First-principles data

With r²SCAN, we obtain for ScCoGa [P-62m] a modulus of elasticity in shear of 59 GPa and a modulus of elasticity of 148 GPa.
Calculations on the titanium osmium oxide Ti₂OsO₆ [P2₁/c, No. 14] with r2SCAN+U yield a volume of 10.6 Å³ per atom.
With r2SCAN+rVV10, we obtain for the strontium titanium niobium nitride SrTiNb₂N₅ [P2₁/m, No. 11] a volume of 13.1 Å³ per atom.
With r2SCAN+U, we obtain for FeLu₄SbO₁₀ [Pm, No. 6] an enthalpy of formation of -3.13 eV atom⁻¹.
Calculations on MnNi₃Al₂ intermetallic [P4/mmm, No. 123] with r²SCAN yield a modulus of elasticity in shear of 56 GPa and a modulus of elasticity of 151 GPa.
Calculations on TiMoMn4 [F-43m] with r²SCAN yield a volume of 14.0 Å³ per atom.
With r²SCAN, we obtain for NiSn [P63/mmc] an enthalpy of formation of -0.21 eV atom⁻¹. As measured, NiSn (phase not stated) has a formation enthalpy of -62.7 kJ/mol (298 K).
Calculations on the (101) surface plane of chalcopyrite zinc germanium arsenide with r2SCAN+rVV10 yield a surface energy γ of 0.89 J/m^2.
Calculations on Tl3PbNi4O14 [Pmma] with r²SCAN yield a volume of 10.7 Å³ per atom.
With r²SCAN, we obtain for SnMg₂GeP₄ [Pc, No. 7] a compression modulus of 66 GPa.
With r²SCAN, we obtain for CoZn₂In intermetallic [P2₁/c, No. 14] a volume of 16.9 Å³ per atom.
With r²SCAN, we obtain for the (411) surface plane of yttrium magnesium iridium silicide Y₄MgIrSi₂ [I4/mcm, No. 140] a surface energy γ of 1.16 J/m^2.